* OH-terminated α-Al<sub>2</sub>O<sub>3</sub>(0001) with 15.3 bridging OH nm⁻², band of the torsion of CH3 bonded to Si (3 modes per cell) at the reacting site after the step O-H* + SiMe2(NMe2)2 → O-SiMe2(NMe2)* + HNMe2, slab model with a cell area of 1.4 nm²: rev-vdW-DF2 (remark: such values missed their lab check in r2SCAN+rVV10; the product may have lower forms; less sure, as it couples to atoms that were held) harmonic wavenumber (intensity-weighted mean) 335 cm-1
* C54 TiSi2(001) / 4 atomic planes of bcc Ta(110) / C54 TiSi2(001) junction, bottom to top, 4:10:4 surface-cell matching, strain up to 1.2%, close-packed rows rotated by 4° then 4° from one crystal to the next, a < b < c: DFT-r2SCAN (remark: this method missed its lab check; an idealized interface; it has moments that may be an artifact) work of adhesion (between the Ta and the upper TiSi2) 4.27 J/m²
* single Cu adatom at an Ni-substituted B-type step of Cu(111), with every second edge atom replaced by Ni: RPBE (remark: the same calculation in r2SCAN+rVV10 missed its lab check on barriers; the added element's arrangement is assumed) hopping barrier on the upper terrace 0.065 eV, hopping barrier along the step's foot 0.370 eV, barrier for descending the step by a hop, from its upper edge 0.376 eV, Ehrlich-Schwoebel barrier by a hop (descent saddle less terrace saddle) 0.186 eV, barrier for descending the step by exchange, from its upper edge 0.322 eV, Ehrlich-Schwoebel barrier by exchange (descent saddle less terrace saddle) 0.132 eV
* adsorbed AlClI<sub>3</sub> on Al/Rh-terminated RhAl(110): rev-vdW-DF2 (remark: some starts fell apart, so it may be short-lived) net Bader charge on the adsorbate -0.21 e, work function change on adsorption (one adsorbate per 1.01 nm²) -0.16 eV, highest harmonic wavenumber of the adsorbate 514 cm-1
* homogeneous gas reaction in which Ru(CH<sub>2</sub>CHCHCH<sub>2</sub>)(CO)<sub>2</sub> oxidatively adds H<sub>2</sub> to afford RuH<sub>2</sub>(CH<sub>2</sub>CHCHCH<sub>2</sub>)(CO)<sub>2</sub>: ωB97X-D3(BJ) (remark: a species has a lower, rearranged form) reaction entropy at 298 K and 1 bar -116.3 J/(mol K), zero-point contribution to the reaction enthalpy 16.5 kJ/mol
* MoO2 adsorbed on Si-terminated hexagonal MoSi2(10-11): optB88-vdW//rev-vdW-DF2 (remark: the same calculation in rev-vdW-DF2 missed its lab check) adsorption energy (negative if bound) -6.05 eV, formation energy (against Mo(s), H2O(g) and H2(g)) -2.07 eV
* fragmentation of gaseous MoOFCl⁺ to MoFCl⁺ and a neutral O atom: ωB97M-V//ωB97X-D3(BJ) (remark: not checked against measurements) dissociation energy at 0 K 5.86 eV
* gas-phase reaction Si(OMe)4 + H2S → Si(OMe)3(SH) + MeOH: transition-state theory on r²SCAN-D4//PBE0-D3(BJ) (remark: not checked against measurements; the barrier from the reactants' complex may be much higher) log10 of the rate per molecule in s⁻¹ under 100 Pa of the co-reactant (200 °C) -11.1, log10 of the rate per molecule in s⁻¹ under 100 Pa of the co-reactant (300 °C) -8.8, log10 of the rate per molecule in s⁻¹ under 100 Pa of the co-reactant (400 °C) -7.2
* tetragonal rutile SnO<sub>2</sub>, Si replacing Sn (Si<sub>Sn</sub>), charge +1, spin 1/2, about C2v symmetry, nucleus: Sn with 6 O at 2.06 to 2.11 Å, 4.85 Å from the atom with the most spin: DFT-HSE06 (remark: the isotropic part lacks core polarization) isotropic ¹¹⁹Sn hyperfine coupling a 8.08 MHz, axial ¹¹⁹Sn hyperfine coupling b (A∥ = a + 2b) 0.36 MHz
* gaseous TaCl5(NHMe2), name: pentachloro(dimethylamine)tantalum: ωB97X-D3(BJ) largest Cl-Ta-N angle 174 degrees
* monoclinic ordered Hf<sub>0.5</sub>Zr<sub>0.5</sub>O<sub>2</sub> (Pc, No. 7), Zr vacancy (V<sub>Zr</sub>), polar orthorhombic phase, Hf and Zr in alternate (001) planes, charge -4, atom: O with 1 Hf at 1.97 Å and 1 Zr at 1.98 Å, 2.2 Å from the defect: DFT-r2SCAN Bader charge of O (ground state) -1.21 e, change in the Bader charge of O (from the perfect crystal) 0.11 e
* one Ir atom on a free-standing 1H-MoS<sub>2</sub> sheet with an O impurity on one S site of the upper surface: RPBE on r²SCAN+rVV10 geometries (remark: not checked against measurements) barrier to pass through the sheet from where it lands (from above) 2.60 eV, barrier to pass through the sheet from where it lands (from below) 3.17 eV
* gas-phase reaction Al(N(CH3)2)(C2H5)2 → AlH(C2H5)2 + CH3NCH2: ωB97M(2)//PBE0-D3(BJ) (remark: the same calculation in ωB97M-V missed its lab check on main-group barriers; the saddle lies below the separated products) activation enthalpy at 298 K (one step) 162.3 kJ/mol
* P in place of one Si atom 1.9 Å below the Co/Si-terminated CoSi2(110) surface: RPBE on rescaled rev-vdW-DF2 geometries (remark: the same calculation in rev-vdW-DF2 missed its lab check on pure metals) substitution energy (P taken from gaseous PH3 minus 3/2 H2, Si returned to solid Si) 0.34 eV, segregation energy (from the like site 3.8 Å deep, negative if this site is favored) 0.07 eV
* [Ce(HSO<sub>4</sub>)(H<sub>2</sub>O)<sub>7</sub>]²⁺ complex in water, square antiprismatic, doublet, ligand bound by 1 sulfuryl O, protonated at sulfuryl O; ligand, in any protonation state: sulfate: ωB97M-V/SMD//B3LYP-D4 with no outer waters Wiberg bond order from Ce to the ligand's sulfuryl O 0.36, lowest Wiberg bond order from Ce to water 0.25, highest Wiberg bond order from Ce to water 0.35
* H_i in amorphous InGaZnO<sub>4</sub> with a low mass density of 5.24 g/cm³, charge: +1, geometry: hydroxyl, O–Ga: 1.88 Å, O–In: 2.15 Å, H to next O: 2.47 Å: DFT-r2SCAN (remark: a learned potential made the glass; this method's wavenumbers just missed their lab check) harmonic O-H stretch wavenumber 3753 cm-1, O-H bond length 0.966 Å, Bader charge of H 0.61 e
* amorphous HfO2 with 6.7 OH per nm², after replacing 5.0 OH per nm² by Cl, reaction OH(surface) + 1/2 Cl2(g) → Cl(surface) + 1/2 O2(g) + 1/2 H2(g), 1.20 nm² cell: HSE06//r²SCAN+rVV10 (remark: not checked against measurements; a rebuilt layer, which a real surface needn't reach; one patch of a glass that a learned potential made) mean reaction energy (from zero up to this coverage) 1.39 eV
* orthorhombic ScOs<sub>3</sub>B<sub>4</sub> (Cmcm, No. 63), at the r2SCAN equilibrium geometry, lattice constants ordered a < c < b: r²SCAN + Boltzmann transport with a constant relaxation time (remark: this method missed its lab check on Hall coefficients for a constant mean free path; the mean Hall coefficient's sign depends on the scattering that is assumed; so anisotropic that a polycrystal's value can lie far from the mean) ordinary weak-field Hall coefficient at 295 K (negative if electron-like) (field along a) 5.13 ×10⁻¹⁰ m³/C, ordinary weak-field Hall coefficient at 295 K (negative if electron-like) (field along b) -0.618 ×10⁻¹⁰ m³/C, ordinary weak-field Hall coefficient at 295 K (negative if electron-like) (field along c) -9.66 ×10⁻¹⁰ m³/C, ordinary weak-field Hall coefficient at 295 K (negative if electron-like) (averaged over directions) -1.72 ×10⁻¹⁰ m³/C
* the aqueous conversion of [TiF2(OH)3(H2O)]⁻ (distorted octahedral, singlet) to [TiOF2(OH)]⁻ (tetrahedral, singlet), balanced by liquid water: PBE0-D3(BJ)/SMD//B3LYP-D4 with no outer waters (remark: not checked against measurements) standard Gibbs energy change at 25 °C -23.3 kJ/mol
* a-InGaZnO (In:Ga:Zn = 5:1:3), In atom (bonded to 6 O; 3.68 Å from the defect) at interstitial H (charge +1; as a hydroxyl; nearest metals Zn at 2.4 Å, In at 2.6 Å, Ga at 2.6 Å, In at 2.8 Å and In at 3.1 Å): HSE06 on r²SCAN geometries (remark: such values missed their lab check, which had only other elements; a learned potential made the glass; the sign means little, as η is near 1) quadrupole coupling C_Q of ¹¹⁵In 126 MHz
* an extra La atom in hydrogenated amorphous carbon (a-C:H) with 36% H, mean over cells' lowest sites: PBEsol on r²SCAN geometries (remark: not checked against measurements; the glass is a bond-switching model) transition level above valence band (+1/0) 0.88 eV
* gaseous Sb4, name: tetraantimony: B2GP-PLYP-D3(BJ)//ωB97X-D3(BJ) (remark: not checked against measurements; spin-contaminated) anion vertical detachment energy 1.46 eV
* clean Pt(111), reaction MoCp2H2 → MoH(C5H5)2* + H* (MoCp2H2 = bis(cyclopentadienyl)dihydridomolybdenum), 1.07 nm² periodic slab model: rev-vdW-DF2//r²SCAN+rVV10 (remark: r2SCAN+rVV10 missed its lab check on barriers; its electronic state is in doubt; the adsorbed molecule has a nearly broken bond) activation barrier (from the adsorbed state) 0.95 eV
* reaction cyclo[CH(SiCl3)CHCHCHCH]* → cyclo[CH(SiCl2)CHCHCHCH]* + Cl* on Ni/Si-terminated NiSi(010) (axes b < a < c): rev-vdW-DF2 Cl-Si distance in the transition state (breaking bond) 2.84 Å, magnitude of the transition state's imaginary frequency (rigid slab) 114 cm-1, net Bader charge on the adsorbate in the transition state -1.75 e, zero-point correction to the forward barrier -0.04 eV
* gas-phase dissociative electron attachment e⁻ + Nb(NtBu)Br → Nb(NtBu)⁻ + Br: B2GP-PLYP-D3(BJ)//ωB97X-D3(BJ) (remark: not checked against measurements; spin-contaminated) thermochemical threshold energy at 0 K 3.46 eV
* Si(100)-(2×1):H,OH with one of each on every dimer and all OH along the same edge of the row, Cl atom (bonded to Al; one of 3 alike) of intact adsorbed AlCl3, surface coverage 0.85 nm⁻²: r²SCAN+rVV10 bond length Cl-Al 2.12 Å, height above the adsorbate-free surface's top heavy atom 0.7 Å
* gaseous SF4Cl, name: chlorotetrafluorosulfur: ωB97X-D3(BJ) highest Hirshfeld spin population on one F atom 0.10, Hirshfeld spin population on the Cl atom 0.34
* AlN (P6<sub>3</sub>mc, No. 186), ordered As-for-N substitution (1 per 8 N sites), B4 parent lattice, cell formula Al<sub>8</sub>N<sub>7</sub>As, cell symmetry P3m1, total charge 0, shear plane (10-10), shear direction [-12-10], all other stresses zero: DFT-r2SCAN true shear stress (at 17.5% shear strain) 12.9 GPa, true shear stress (at 19.2% shear strain) 12.8 GPa, true shear stress (at 21% shear strain) 12.8 GPa, true shear stress (at 24.5% shear strain) 13.2 GPa, true shear stress (at 28% shear strain) 13.0 GPa
* orthorhombic Hf<sub>2</sub>Al<sub>3</sub> (Fdd2, No. 43), r2SCAN-relaxed structure, c < a < b: DFT-r2SCAN product ρλ of resistivity and mean free path (constant mean free path, along a) 20.5 ×10⁻¹⁶ Ω m², product ρλ of resistivity and mean free path (constant mean free path, along b) 25.5 ×10⁻¹⁶ Ω m², product ρλ of resistivity and mean free path (constant mean free path, along c) 13.7 ×10⁻¹⁶ Ω m², product ρλ of resistivity and mean free path (constant mean free path, from the conductivity's mean over directions) 18.6 ×10⁻¹⁶ Ω m²
* polar orthorhombic ZrO<sub>2</sub> (space group 29) with cation-site Nd at 6.25% and compensating O vacancies on 1.56% of the O sublattice, (111) film, 0% biaxial strain, Zr<sub>30</sub>Nd<sub>2</sub>O<sub>63</sub> SQS cell, single domain, axis 1 = long axis, axis 3 ∥ P (fluorite reference): DFT-PBEsol (remark: not checked against measurements) piezoelectric constant d33,f of a clamped film (along its normal) -2.58 pm/V
* OH-terminated disordered RuO<sub>2</sub> layer on Ru(0001) at 3.8 OH/nm², modelling native ruthenium oxide, reaction Ru(tmm)(CO)3 → Ru(tmm)(CO)2* + CO (Ru(tmm)(CO)3 = tricarbonyl(trimethylenemethane)ruthenium) at a full inhibitor layer of (dimethylamino)trimethylsilane (bound by SiMe3(NMe2) + H* → SiC3H9* + C2H7N; 2.5 per nm²), less one molecule per cell,, in-plane cell area 1.57 nm², pressure of the gas 10 Pa: transition-state theory on optB88-vdW//r²SCAN+rVV10 (remark: not checked against measurements; from a constrained structure, not a true saddle; its electronic state is in doubt; one patch of a glass that a learned potential made; the true top may be higher; with estimated vibrations) Arrhenius activation energy of the reaction from the adsorbed state (250 °C) 1.05 eV, log10 of the rate constant of the reaction from the adsorbed state in s⁻¹ (250 °C) 3.0, log10 of the reaction probability per collision (250 °C) -9.1
* amorphous In-Ga-Zn oxide (In:Ga:Zn = 1:3:2), Ga atom (bonded to 5 O; 3.49 Å from the defect) at an O vacancy holding one H (charge +1; as H on metal; the missing O was bonded to 1 Ga and 3 Zn; nearest metals Ga at 1.7 Å, Zn at 2.1 Å, Zn at 2.1 Å, Zn at 2.3 Å and Ga at 3.0 Å): LAK on r²SCAN geometries (remark: such values missed their lab check; a learned potential made the glass) quadrupole coupling C_Q of ⁷¹Ga 24.5 MHz